DFT results

When Cu2MgO4 (space group Fd-3m) (bands: r2scan) is calculated with r2SCAN, the bandwidth W of the frontier d manifold is 1.36 eV, the largest hopping integral in the frontier d bands is 0.110 eV and the frontier d-level spread is 0.00 eV.
We ran r²SCAN+U on PrCuO3 (space group R-3c) (remark: 4f moments left out) and found that its total magnetic moment per atom is 0.0 μB/atom.
When WIr3Si4 (space group Cm) is calculated with r2SCAN, the total magnetic moment per atom is 0.0 μB/atom.
We ran r²SCAN+rVV10 on VTeF (space group P4₂/mmc) and found that its ρ_calc is 5.53 g/cc, its energy above the lowest-energy combination of other phases is 106 meV/atom, its cohesive energy Ec is 4.47 eV atom⁻¹ and its density of states at the Fermi level is 0.64 per eV per atom.